{"formula": "thermal-mode ALD of TaSi2, step 1 Ta(CH3O)5, step 2 Si2Cl6, step 3 H2, on the Si-terminated TaSi2(10-12) growth surface", "case": "doses: 10 Pa for 2 s then 100 Pa for 10 s then 100 Pa for 10 s, with 5 s purges", "xc": "a mean-field microkinetic model on r²SCAN+rVV10//rev-vdW-DF2 (worse than guessing on published processes)", "remark": "this model missed its lab check; growth from the precursor alone may be false; the model has no sink for the precursor's carbon, so any that stays limits growth; saturation is unsure, as dense layers rebuild the surface; no growth of TaSi2, with solid TaC favoured; that may be false, as this functional puts deposition too far uphill", "net Si growth per cycle (100 °C) [atoms/nm²]": 0.00, "net Ta growth per cycle (100 °C) [atoms/nm²]": 0.00}